## KMgRuCl6 [P312, No. 149]
HSE06 results
maximum absolute site-projected moment within Ru spheres: 0.76 μB

## K2CeCuCl8 [P-1, No. 2]
r²SCAN+rVV10 results
heat of formation: -1.91 eV atom⁻¹

## Pd2AuF11 [Ibam, No. 72]
r²SCAN+rVV10 results
average volume per atom: 15.5 Å^3/atom

## Cs2MgSnS4 [I-4]
r²SCAN+rVV10 results
effective mass of electrons: 0.57 m_e

## MnZr(AsO4)2 [I-4m2, No. 119]
r²SCAN+U results
rate of change of the band gap with pressure: -19.9 meV/GPa
calculated ∂Eg/∂(ln V): 3.10 eV
calculated direct-gap volume deformation potential aV: 3.11 eV
volume scaling exponent of the magnetic moment: 0.05
bulk modulus B: 155 GPa

## Cs2CrRhS4 [C2/c, No. 15]
r²SCAN+rVV10 shifted to the HSE06 gap results
calculated absorption edge offset above Eg: 0.02 eV
direct absorption onset at α = 10 μm⁻¹: 1.21 eV
maximum theoretical PV efficiency for a 0.5-micrometer-thick absorber (direct absorption only): 30.6 %

## RbInVBr6 [P-31c]
HSE06 results
calculated Eg^dir: 2.62 eV

## ordered Hf2.5Ti2.5Sn3 [Amm2, No. 38]
r2SCAN results
DOS at EF with SOC: 0.60 per eV per atom

## Rb2Li2ZrS4 [C2/m, No. 12]
r²SCAN with spin–orbit coupling results
energy separation of the spin-split valence bands: 0.00 meV
valence-band linear Rashba/Dresselhaus spin-splitting coefficient: 0.00 eV Å
conduction-band spin splitting Δc: 0.00 meV
conduction band spin splitting parameter αc: 0.00 eV Å

## CsPrP4O12 [P21, No. 4]
r2SCAN results
average Bader volume per Cs atom: 38.0 Å^3
average Bader volume per Pr atom: 16.8 Å^3
average Bader volume per P atom: 2.9 Å^3
average Bader volume per O atom: 17.0 Å^3

## Ir4Au2B3 [Amm2, No. 38]
r2SCAN results
bare Drude plasma energy: 5.30 eV
lowest unscreened intraband plasma energy over electric-field directions: 2.73 eV
position of the lowest plasmon resonance: 23.72 eV
solar absorptance αs (opaque): 41 %
T_lum (film thickness 10 nm): 24 %
width of the hyperbolic region: 0.00 eV

## HfVPt6 [P4/mmm, No. 123]
r2SCAN results
average Bader volume per Hf atom: 11.2 Å^3
average Bader volume per V atom: 9.4 Å^3
average Bader volume per Pt atom: 17.2 Å^3

## Y6Ge2SbSe3 [C2/m]
r²SCAN+rVV10 results
Y 4d electron count per atom (filled states): 2.0
Ge 4s electron count per atom (filled states): 1.4
normalized first moment of the occupied Ge 4s projected density of states about EF: -8.22 eV
Ge 4p electron count per atom (filled states): 3.3
normalized first moment of the occupied Ge 4p projected density of states about EF: -1.78 eV
Sb 5s electron count per atom (filled states): 1.5

## TiVNi6 [P-6m2, No. 187]
r2SCAN results
imaginary part of the interband dielectric function at 0.5 eV: 37
imaginary part of the interband dielectric function at 0.75 eV: 35
imaginary part of the interband dielectric function at 1 eV: 56
imaginary part of the interband dielectric function at 1.25 eV: 52
imaginary part of the interband dielectric function at 1.5 eV: 50
imaginary part of the interband dielectric function at 2 eV: 41

## ErFe2Ge2 [I4/mmm, No. 139]
r2SCAN results
minimum iron–germanium bond distance d_min: 2.45 Å
minimum erbium–germanium bond distance d_min: 3.01 Å

## ScCr2Te4 [C2/m, No. 12]
r²SCAN with spin–orbit coupling results
MAE density: 0.71 MJ/m³
magnetic anisotropy ΔE: 0.41 meV per magnetic atom
anisotropy field Ba: 4.0 T
magnetic hardness parameter: 2.13
theoretical (BH)_max: 39 kJ/m³
spin magnetisation: 0.44 T

## LiAtO3 [P63]
r2SCAN results
electron DOS effective mass: 0.93 m_e
Nc at 300 K: 2.2e+19 per cm³
gap to the next-higher conduction band: 0.71 eV
hole effective mass mp*: 3.7 m_e
hole DOS mass mdh: 5.8 m_e
VB effective density of states at 300 K: 3.5e+20 per cm³

## Fr2InAmI6 [Fm-3m]
r²SCAN+rVV10 results
average volume per atom: 48.3 Å^3/atom

## CuZn2Ga [Pmmn, No. 59]
r2SCAN results
color coordinate L*: 89
colour parameter a*: 1
CIELAB b*: -4
CIELAB chroma C*: 4

## Ca3Ir2Ge2 [Pbcm, No. 57]
r2SCAN results
average Bader volume per Ca atom: 14.2 Å^3
average Bader volume per Ir atom: 28.9 Å^3
average Bader volume per Ge atom: 25.3 Å^3

## monoclinic trirutile CrTa2O6
r²SCAN+U results
average Bader volume per Cr atom: 9.6 Å^3
average Bader volume per Ta atom: 9.1 Å^3
average Bader volume per O atom: 12.8 Å^3

## C18H11IN2O [P-1, No. 2]
r²SCAN with spin–orbit coupling results
r2SCAN+SOC band gap: 2.16 eV

## MgCr3Am4O12 [P-1]
r²SCAN+U results
Mg-site Vzz: -0.64 ×10²¹ V/m²
EFG asymmetry (Mg): 0.39
magnitude of the Mg quadrupole coupling constant: 3.10 MHz
highest-frequency Mg NQR line: 0.904 MHz

## MnZr4(PO4)6 [R-3, No. 148]
r²SCAN+U results
effective mass of electrons: 9.70 m_e